Simulation summary

When tetrakis(dimethylamido)hafnium adsorbed on a full inhibitor layer of 3-hexyne (bound by hexyne + H* → C6H11*; 2.7 per nm²), less one molecule per cell, on amorphous TiO2 with 4.1 OH per nm² (1.46 nm² cell) is calculated with optB88-vdW//r²SCAN+rVV10 (remark: not checked against measurements; it binds more strongly between the inhibitors; one patch of a glass that a learned potential made), the adsorption energy of the intact molecule, negative when bound is -1.13 eV.